DFT results

## reaction Ru(C2H5)Cp(CO)2* + O* → Ru(cyclo[CCHCHCHCH])(C2H5)(CO)2* + OH* on Ru(10-15) precovered with 5.9 O per nm², lateral cell area: 1.69 nm²
rev-vdW-DF2 results
remark: this method missed its lab check on clean surfaces' barriers; the barrier may be far too high, as the path may not begin at the reactant's lowest pose; the layer rearranges into a higher form than its reference, and a lower one may exist; the search may have missed a lower arrangement of the layer; the clean surface's cell may differ in width
ΔEa,app (covered − clean), with gas-phase reference states: 2.30 eV

## elementary step SiHCl3* → SiCl3* + H* on the F-precovered (5.1 per nm²) Si-terminated PtSi(011) surface, axes b < a < c, lateral cell area: 1.58 nm²
RPBE//rev-vdW-DF2 results
remark: it binds differently on the clean surface
ΔEa,app (covered − clean), with gas-phase reference states: 1.02 eV

## reaction Ir(MeCp)(chd)* → Ir(cyclo[CH2CHCHCHCHCH])(MeCp)* + H* on Ir(211) precovered with 7.7 CO per nm², 1.82 nm² cell, chd: 1,3-cyclohexadiene
RPBE//rev-vdW-DF2 results
remark: the clean surface's value is doubtful; it binds differently on the clean surface
ΔEa,app (covered − clean), with gas-phase reference states: 4.56 eV

## splitting of Mo(PF3)6* into Mo(PF3)5* and PF3* on the (110) face of molybdenum with preadsorbed nitrogen at 4.6 × 10¹⁴ cm⁻², lateral cell area: 1.75 nm²
r²SCAN+rVV10//rev-vdW-DF2 results
remark: the same calculation in rev-vdW-DF2 missed its lab check on clean surfaces' barriers; the layer rearranges into a higher form than its reference, and a lower one may exist; the search may have missed a lower arrangement of the layer; only an estimate, as no saddle converged; the clean surface's cell may differ in width; the clean surface's value is doubtful
ΔEa,app (covered − clean), with gas-phase reference states: 0.95 eV

## reaction Rh(EtCp)(cod)* → Rh(EtCp)* + cod* on Rh(111) precovered with 10.2 H per nm², 1.57 nm² cell, cod: 1,5-cyclooctadiene
r²SCAN+rVV10//rev-vdW-DF2 results
remark: the same calculation in rev-vdW-DF2 missed its lab check on clean surfaces' barriers; DFT didn't follow the whole path; the slab's lower magnetic state isn't used; the clean surface's value is doubtful
ΔEa,app (covered − clean), with gas-phase reference states: 0.09 eV

## reaction Al(CH3CH(CH2)CH3)3* → Al(CH3CH(CH2)CH3)2* + CH3CH(CH2)CH3* on Al/Ni-terminated NiAl(110) precovered with 1.2 acac per nm², 1.64 nm² cell, acac: acetylacetonate
optB88-vdW//rev-vdW-DF2 results
remark: the same calculation in rev-vdW-DF2 missed its lab check on clean surfaces' barriers; the saddle has no imaginary mode on a rigid slab; the clean surface's value is doubtful
ΔEa,app (covered − clean), with gas-phase reference states: -0.04 eV

## dissociation of adsorbed SiH4 into SiH3* and H* on the Co/Si-terminated (100) surface of CoSi at an EtCp precoverage of 1.9 nm⁻², lateral cell area: 1.56 nm²
optB88-vdW//rev-vdW-DF2 results
remark: the same calculation in rev-vdW-DF2 missed its lab check on clean surfaces' barriers; the saddle has no imaginary mode on a rigid slab; the saddle is mainly another motion than the bond's breaking; the clean surface's value is doubtful; the clean surface's cell may differ in width
ΔEa,app (covered − clean), with gas-phase reference states: -0.17 eV

## the reaction MoO2Cl2* → MoO2Cl* + Cl* on Si-terminated tetragonal MoSi2(112) precovered with 4.0 N(CH3)2 per nm², 1.24 nm² cell
rev-vdW-DF2 results
remark: this method missed its lab check on clean surfaces' barriers; the saddle has no imaginary mode on a rigid slab; the surface itself rearranges
ΔEa,app (covered − clean), with gas-phase reference states: 0.31 eV